First-principles data

Task: estimate the DFT-r2SCAN result for an O atom (bonded to 3 In and 1 Zn; 2.84 Å from the defect) at interstitial H (charge -1; as H on metal; nearest metals In at 1.8 Å, In at 2.8 Å, Ga at 3.0 Å, Zn at 3.2 Å and In at 3.3 Å) in amorphous InGaZnO4 of low density (5.24 g/cm³) (remark: not checked against measurements; a learned potential made the glass; usually not the lowest form at this charge; includes a lasting rearrangement of the glass; without the cell's charged background, about 0.2 eV higher per unit of positive charge; with the core hole its sign may differ).
Answer: ΔEB(O 1s, initial state) with respect to the pristine-film O average -0.15 eV and initial-state O 1s core-level binding energy shift relative to the same atom in the defect-free structure -0.38 eV

Q: What does RPBE-D3//r2SCAN+rVV10 give for F2 adsorbed on α-cristobalite SiO2(101) with 4.9 Si-CH3 per nm² (coverage 0.61 per nm², intact) (remark: not checked against measurements; at best metastable, as a reacted form is lower in r2SCAN+rVV10)?
A: The binding energy to the surface (negative if bound) is -0.13 eV.